bare TiN(100) versus amorphous SiO2 with 4.1 OH per nm², initial uptake of (1-ethyl-1,4-cyclohexadiene)(ethylbenzene)ruthenium after the inhibitor trimethoxy(propyl)silane (100 Pa; a layer with a one-molecule gap in each cell wherever it stays), precursor at 10 Pa; transition-state theory on r2SCAN+rVV10 (no better than guessing on published processes) (remark: this method missed its lab check on sticking probabilities; first steps on ideal surfaces, not a film's selectivity; one patch of a glass that a learned potential made; the limits are for a further step that takes 1 s or no time; the reference surface relaxed to a lower form; the slab has a lower form; this approach missed its lab check on selectivity; uptake on SiO2 is rough; uptake on TiN(100) may be too low); lower limit of log10 of the uptake rate on TiN(100) over that on SiO2 (150 °C) -5.4; lower limit of log10 of the uptake rate on TiN(100) over that on SiO2 (250 °C) -6.6; lower limit of log10 of the uptake rate on TiN(100) over that on SiO2 (350 °C) -5.7; upper limit of log10 of the uptake rate on TiN(100) over that on SiO2 (150 °C) -1.0; upper limit of log10 of the uptake rate on TiN(100) over that on SiO2 (250 °C) 0.6; upper limit of log10 of the uptake rate on TiN(100) over that on SiO2 (350 °C) 1.9